First-principles data

H at the symmetric Σ11 (113)[1-10] tilt GB in face-centered cubic Al (solute coverage 1.08 atoms/nm²) was studied in RPBE (remark: the same calculation in r2SCAN missed its lab check), where its solute segregation energy from its most stable site in bulk Al to the most favourable segregation site (negative for exothermic segregation) equals -0.17 eV.